Calculated properties

- Sc2SiO5 (I41/amd): r²SCAN bulk over shear modulus 1.85, longitudinal sound speed 9.62 km/s, transverse sound speed 5.39 km/s, mean sound speed 6.00 km/s, Debye temperature 772 K, minimum lattice thermal conductivity 2.1 W/(m K)